HSE06 predicts that a V_Nb⁰ center in Ti₃Nb₂Al₂C₃ (R3̄m) (40-atom supercell, elemental reference states) (remark: doubtful: it includes the strain energy of another functional's geometry) has a defect formation energy of 5.05 eV.
r²SCAN predicts that a neutral Ir vacancy (next to 4 Fe, 6 Ir and 2 Rh) in FeIr2Rh (Pmm2) (32-atom cell, from the pure elements) (remark: not the ground state; doubtful) has a defect formation energy of 2.07 eV.